First-principles data

With HSE06-D3(BJ)//r²SCAN+rVV10, we obtain for the reaction Hf(CH3COO)* + F* + CH3COOH(g) → Hf(CH3COO)2* + HF(g) at a top Hf atom (originally bonded to 6 F; already out on the surface, 6.3 Å from its lattice site) on fluorinated monoclinic HfO2(-111), with 18.3 F per nm² (in a rebuilt form of the surface, 1.31 nm² cell) (remark: not checked against measurements; the surface has many rebuilt forms, and lower ones may exist; the surface is metastable, as it has a lower form) a reaction energy of the ligand's uptake of -0.34 eV.